Calculated properties

Within r2SCAN, tetragonal VMoN₂ [P4/mmm] (remark: doubtful) is found to have a magnetic moment of 0.2 μ_B/atom. orthorhombic Mg₃PAs [Pmm2] (-1.5% isotropic strain within the (010) plane) was studied in PBEsol (remark: doubtful), where its static dielectric constant κ equals 13. Within r2SCAN, trigonal AlScN₂ [P3m1] is found to have a V/N of 12 Å³ per atom. Within MACE-MPA-0 (machine-learned potential), rhombohedral ZnHgSSe [R3m] is found to have a V/N of 25 Å³ per atom. cubic BiTlCs₂Br₆ [Fm-3m] was studied in HSE06@PBE, where its theoretical direct gap E_g,dir equals 2.246 eV. Within PBEsol, trigonal Nb₂MoHf₃N₆ [P-3m1] is found to have an electronic density of states near the Fermi level (within about 0.4 eV) of 0.395 states/eV per atom. Within PBEsol, TiTaRu2 [P4/mmm] is found to have an electronic density of states near the Fermi level (within about 0.2 eV) of 0.776 states/eV per atom and a Fermi velocity averaged over the Fermi surface of 3.301 10⁵ m/s. Within PBE, In8P7Sb [Cm] is found to have an a of 28.02 angstrom, a lattice parameter b of 4.271 angstrom, a lattice parameter c of 7.403 angstrom, a calculated density of 4.730 g/cm3, a mean NN distance of 2.592 angstrom and a β (conventional cell) of 95.05 deg.